SOGGA gives Br<sub>O</sub> in cubic magnesium dioxide (on 1 of 32 sublattice sites) a substitution energy of 3.57 eV.
TM predicts that a NiWTi<sub>2</sub>(110) slab (#123) (d<sub>slab</sub> = 10.9 Å) (remark: doubtful: it includes the strain energy of another functional's geometry) has a surface energy of 2.75 J/m2.
MEAM (force field) gives PdNi2 (P-3m1) (remark: without LO-TO splitting) a highest zone-center phonon frequency of 296 cm-1.
HISS predicts that a Ga<sub>2</sub>PBi(110) slab (#122) (d<sub>slab</sub> = 8.3 Å) (remark: doubtful: it includes the strain energy of another functional's geometry) has a surface energy of 0.60 J/m2.